monoclinic As1 At3 P2 Sr6 (C2/m, monoclinic) (uniaxial [100] strain of -1%) was studied in PET-MAD-S 1.6 (machine-learned potential), where its V/N equals 37.1 Å³/atom.

Within r²SCAN, cubic Br6 Cs2 Th1 (Fm-3m, cubic) is found to have a theoretical Eg of 4.48 eV.